When orthorhombic In4GaP5 (Imm2) (under uniaxial strain of -2.4% in the [001] direction) is calculated with r2SCAN, the harmonic average of the effective mass of holes over crystal directions is 0.197 m0, the energy difference ΔE with respect to the unstrained lattice is 2.956 meV atom⁻¹ and the uniaxial stress σ (positive in tension) is -1.540 GPa.
When beta-gallium(II) selenide ((0001) biaxial strain, ε = -2.4%) is calculated with PBE+D3(BJ), the harmonic average of the effective mass of holes over crystal directions is 0.280 m0, the energy difference ΔE with respect to the unstrained lattice is 11.07 meV atom⁻¹ and the average in-plane stress (tensile positive) is -2.965 GPa. Measurements on unstrained GaSe (hexagonal, P63/mmc) find a hole mass of 0.8 m_e (in the basal plane).
We ran LAK on orthorhombic PbCP2H5I3 (Amm2) and found that its harmonic average of the effective mass of holes over crystal directions is 0.744 m0.
We ran LAK on In3BN4 (Pm) and found that its harmonic average of the effective mass of holes over crystal directions is 0.267 m0.
We ran r2SCAN on trigonal InAlB2N4 (P3m1) and found that its harmonic average of the effective mass of holes over crystal directions is 0.853 m0.
When InGaO3 (R3c) (+3% biaxial strain in the (11-20) plane, other dimensions held) is calculated with GLLB-SC (remark: doubtful), the harmonic average of the effective mass of holes over crystal directions is 1.752 m0.
We ran r2SCAN on trigonal In3Ga2AlN6 (P3m1) and found that its harmonic average of the effective mass of holes over crystal directions is 0.369 m0, its arithmetic mean of the Voigt and Reuss shear moduli is 74.68 GPa, its Young's modulus E in the Hill approximation is 194.4 GPa, its stiffness matrix element C11 is 265.5 GPa and its stiffness matrix element C12 is 110.5 GPa.
When rock-salt CaS (Fm-3m) (-1.5% biaxial strain in the (001) plane) is calculated with PBE+D3, the harmonic average of the effective mass of holes over crystal directions is 0.485 m0, the energy difference ΔE with respect to the unstrained lattice is 4.963 meV atom⁻¹ and the average in-plane stress (tensile positive) is -2.405 GPa.
When monoclinic ZrSi2N4 (Pm) (under uniaxial strain of -3.6% in the [010] direction) is calculated with PBE (remark: doubtful), the harmonic average of the effective mass of holes over crystal directions is 1.315 m0.
When orthorhombic Mn3O4 (trimanganese tetraoxide) (Fdd2) (under uniaxial strain of -0.8% in the [001] direction) is calculated with PBEsol (remark: doubtful), the harmonic average of the effective mass of holes over crystal directions is 3.616 m0.
When orthorhombic Cs2Al2Br3Cl3 (Fmm2) (constrained to the Cs2Tl2Br3Cl3 lattice) is calculated with PBEsol (remark: doubtful: a control may not isolate what it is meant to, or may not be quite as described), the harmonic average of the effective mass of holes over crystal directions is 1.174 m0.
We ran PBE on tetragonal Ba2YTaO6 (barium yttrium tantalate) (P4/mmm) (under uniaxial strain of -2% in the [110] direction) (remark: doubtful) and found that its harmonic average of the effective mass of holes over crystal directions is 0.719 m0.